InGaZnO4 (amorphous), O atom (bonded to 1 Ga and 2 Zn; 3.16 Å from the defect) at interstitial H (charge -1; as H on metal; nearest metals Zn at 1.6 Å, Zn at 1.7 Å, Zn at 3.0 Å, Ga at 3.1 Å and Zn at 3.2 Å) | LAK on r2SCAN geometries (remark: such values missed their lab check; a learned potential made the glass; usually not the lowest form at this charge) | oxygen-17 quadrupolar coupling C_Q 3.67 MHz